| Compound | Case | Theory | Remark | Ideal coercive field from the steepest point of the switching energy profile, forward [MV/cm] | E$_{c}$ (intrinsic, max. path slope, backward) [MV/cm] |
|---|---|---|---|---|---|
| vacancy-compensated Sr-doped Pca2₁ Hf$_{0.5}$Zr$_{0.5}$O$_{2}$, Sr on 3.12% of cation sites and vacancies on 1.56% of O sites | (001) film at -2% biaxial strain, one quasi-random Zr16Hf15SrO63 cell, uniform polarization reversal with the polar and spacer layers swapping roles | r2SCAN meta-GGA | the same calculation in r2SCAN+rVV10 missed its lab check; real films switch at far lower fields | 11.9 | 10.5 |
| Li-Ti co-doped wurtzite GaN with 2.08% Li and 4.17% Ti on the cation sites | stress-free, one quasi-random Ga45Ti2LiN48 cell, uniform polarization reversal through the layered hexagonal structure | DFT (PBEsol) | the same calculation in r2SCAN+rVV10 missed its lab check; real films switch at far lower fields | 34.6 | 34.7 |